Crystal & Space group & Theory & Result \\
\hline
La4Te3S & R-3m & r2SCAN+rVV10 & Im ε_inter at ħω = 3 eV 2.5; Im ε_inter at ħω = 5 eV 8.7 \\
intermetallic Sc2Cu4Zn3 & C2/m & r²SCAN & Im ε_inter at ħω = 3 eV 9.9; Im ε_inter at ħω = 5 eV 9.3 \\
intermetallic FeRuAl2 & P4/mmm & r²SCAN & Im ε_inter at ħω = 0.5 eV 71; Im ε_inter at ħω = 0.75 eV 50; Im ε_inter at ħω = 1 eV 27; Im ε_inter at ħω = 1.25 eV 22; Im ε_inter at ħω = 1.5 eV 32; Im ε_inter at ħω = 2 eV 20 \\
BaZnGaGe2 & I-4m2 & r²SCAN & Im ε_inter at ħω = 3 eV 19; Im ε_inter at ħω = 5 eV 6.8 \\
intermetallic Mg6Pd2In & Immm & r²SCAN & Im ε_inter at ħω = 0.5 eV 124; Im ε_inter at ħω = 0.75 eV 82; Im ε_inter at ħω = 1 eV 53; Im ε_inter at ħω = 1.25 eV 38; Im ε_inter at ħω = 1.5 eV 28; Im ε_inter at ħω = 2 eV 14 \\
Ta2VC2 (tantalum vanadium carbide) & C2/m & r²SCAN & Im ε_inter at ħω = 3 eV 15; Im ε_inter at ħω = 5 eV 11 \\
intermetallic Ca2PtIn8 & P4/mmm & r²SCAN & Im ε_inter at ħω = 3 eV 8.4; Im ε_inter at ħω = 5 eV 5.4 \\
intermetallic LiSc3Ru2 & P4/mmm & r²SCAN & Im ε_inter at ħω = 0.5 eV 52; Im ε_inter at ħω = 0.75 eV 16; Im ε_inter at ħω = 1 eV 12; Im ε_inter at ħω = 1.25 eV 17; Im ε_inter at ħω = 1.5 eV 17; Im ε_inter at ħω = 2 eV 15 \\
La2Pt4GeP3 & P-4m2 & r²SCAN & Im ε_inter at ħω = 0.5 eV 34; Im ε_inter at ħω = 0.75 eV 29; Im ε_inter at ħω = 1 eV 22; Im ε_inter at ħω = 1.25 eV 18; Im ε_inter at ħω = 1.5 eV 14; Im ε_inter at ħω = 2 eV 14 \\
AcCu2Al & R-3m & r²SCAN & Im ε_inter at ħω = 3 eV 9.4; Im ε_inter at ħω = 5 eV 4.6 \\
intermetallic ScRuPdGa & F-43m & r²SCAN & Im ε_inter at ħω = 0.5 eV 55; Im ε_inter at ħω = 0.75 eV 56; Im ε_inter at ħω = 1 eV 45; Im ε_inter at ħω = 1.25 eV 33; Im ε_inter at ħω = 1.5 eV 22; Im ε_inter at ħω = 2 eV 15 \\
intermetallic Hf5Ga6 & Cmmm & r²SCAN & Im ε_inter at ħω = 3 eV 13; Im ε_inter at ħω = 5 eV 14 \\
Au3Sb2 (gold antimonide) & P-3m1 & r²SCAN & Im ε_inter at ħω = 0.5 eV 73; Im ε_inter at ħω = 0.75 eV 66; Im ε_inter at ħω = 1 eV 55; Im ε_inter at ħω = 1.25 eV 32; Im ε_inter at ħω = 1.5 eV 36; Im ε_inter at ħω = 2 eV 30 \\
intermetallic YScNi4 & F-43m & r²SCAN & Im ε_inter at ħω = 0.5 eV 76; Im ε_inter at ħω = 0.75 eV 89; Im ε_inter at ħω = 1 eV 43; Im ε_inter at ħω = 1.25 eV 34; Im ε_inter at ħω = 1.5 eV 40; Im ε_inter at ħω = 2 eV 21 \\
La3Ag2Zn2Si4 & Immm & r²SCAN & Im ε_inter at ħω = 3 eV 15; Im ε_inter at ħω = 5 eV 8.1 \\
intermetallic Ta2IrPd & P4/mmm & r²SCAN & Im ε_inter at ħω = 0.5 eV 40; Im ε_inter at ħω = 0.75 eV 29; Im ε_inter at ħω = 1 eV 25; Im ε_inter at ħω = 1.25 eV 28; Im ε_inter at ħω = 1.5 eV 33; Im ε_inter at ħω = 2 eV 22 \\
ScCuBeP2 (scandium copper beryllium phosphide) & P3m1 & r²SCAN & Im ε_inter at ħω = 0.5 eV 0.92; Im ε_inter at ħω = 0.75 eV 3.1; Im ε_inter at ħω = 1 eV 6.1; Im ε_inter at ħω = 1.25 eV 13; Im ε_inter at ħω = 1.5 eV 18; Im ε_inter at ħω = 2 eV 17 \\
MgTi & Cmme & r²SCAN & Im ε_inter at ħω = 0.5 eV 31; Im ε_inter at ħω = 0.75 eV 44; Im ε_inter at ħω = 1 eV 49; Im ε_inter at ħω = 1.25 eV 40; Im ε_inter at ħω = 1.5 eV 38; Im ε_inter at ħω = 2 eV 33 \\
ScMg14In & P4/mmm & r²SCAN & Im ε_inter at ħω = 3 eV 4.4; Im ε_inter at ħω = 5 eV 1.0 \\
Sr2Ni3CuSi2 (strontium nickel copper silicide) & P3m1 & r²SCAN & Im ε_inter at ħω = 3 eV 6.4; Im ε_inter at ħω = 5 eV 4.3 \\
intermetallic WMoNi4 & Pmmm & r²SCAN & Im ε_inter at ħω = 0.5 eV 36; Im ε_inter at ħω = 0.75 eV 36; Im ε_inter at ħω = 1 eV 39; Im ε_inter at ħω = 1.25 eV 43; Im ε_inter at ħω = 1.5 eV 38; Im ε_inter at ħω = 2 eV 31 \\
intermetallic Ag4Zn5 & I4/mmm & r²SCAN & Im ε_inter at ħω = 3 eV 9.2; Im ε_inter at ħω = 5 eV 3.1 \\
intermetallic Eu3Ni4Ga4 & I-43m & r²SCAN & Im ε_inter at ħω = 0.5 eV 109; Im ε_inter at ħω = 0.75 eV 65; Im ε_inter at ħω = 1 eV 33; Im ε_inter at ħω = 1.25 eV 15; Im ε_inter at ħω = 1.5 eV 15; Im ε_inter at ħω = 2 eV 15 \\
Sc4In3Si & Pmm2 & r²SCAN & Im ε_inter at ħω = 0.5 eV 54; Im ε_inter at ħω = 0.75 eV 24; Im ε_inter at ħω = 1 eV 20; Im ε_inter at ħω = 1.25 eV 19; Im ε_inter at ħω = 1.5 eV 16; Im ε_inter at ħω = 2 eV 15 \\